Calculated properties

Compound	Symmetry	Functional	DOS at the Fermi level [per eV per atom]
GaInCa2	P4/mmm, #123	DFT-r2SCAN	0.41
Al2CuNiLa	P4/nmm, #129	DFT-r2SCAN	0.84
AlSrSi2	P-3m1, #164	DFT-r2SCAN	0.16
Ca2MgPd3Sn4	P-4m2	DFT-r2SCAN	0.45
Co2RuInC	P4/mmm	DFT-r2SCAN	0.36
Al2MnTi5	I4/mmm, #139	DFT-r2SCAN	0.48
MnPd3Zn2	P4/mmm	DFT-r2SCAN	0.21
Rb3AgCd2F9	P-3m1	DFT-r2SCAN	0.18
Sn6AgSr2	Amm2, #38	DFT-r2SCAN	0.37
Zn2Ag3La2	Cmcm, #63	DFT-r2SCAN	0.71
Al3Au4MgBa2	P-4m2, #115	DFT-r2SCAN	0.70
Sn4Ag4Sr3	Immm, #71	DFT-r2SCAN	0.40
CuPt2Co	R-3m, #166	DFT-r2SCAN	0.75
Zr5Ge2Si2	Cmce, #64	DFT-r2SCAN	0.62
Au3Zr2Mg	P4/mmm, #123	DFT-r2SCAN	0.55
Al5Ag3Y2	Ibam, #72	DFT-r2SCAN	0.35